Simulation summary

We ran r2SCAN meta-GGA on Na4MoO2N2 (space group P-1) and found that its energy of formation is -1.25 eV/atom.
When Co3NbO8 (space group Cc) is calculated with r²SCAN+U, the calculated least direct gap slope with log volume is 0.32 eV, the log moment slope with log volume is 2.16 and the hydrostatic bulk modulus is 140 GPa.